Calculated properties

aqueous half-reaction [Cu(C2H7NO)(H2O)4]²⁺ + e⁻ ⇌ [Cu(C2H7NO)(H2O)2]⁺ + 2 H2O, ligand, in any protonation state: ethanolamine
functional: ωB97M-V/SMD//B3LYP-D4 with no outer waters and a literature proton hydration energy
remark: this method missed its lab check; the method's mean absolute error on like measurements is 0.49 V
standard reduction potential vs SHE: 0.51 V

pristine MgO(100), Zr atom (bonded to 4 N, and to O of the surface) of intact adsorbed Zr(NEtMe)4, surface coverage 0.71 nm⁻²
functional: r2SCAN ΔSCF on r2SCAN+rVV10 geometries
remark: not checked against measurements; less sure for a transition metal in a compound
core-level Zr 3d5/2 binding-energy shift (relative to Zr bonded to 4 N in gaseous Zr(NEtMe)4): 0.03 eV
initial-state part of the Zr 3d5/2 shift (relative to Zr bonded to 4 N in gaseous Zr(NEtMe)4): 0.85 eV
final-state (screening) part of the Zr 3d5/2 shift (relative to Zr bonded to 4 N in gaseous Zr(NEtMe)4): -0.82 eV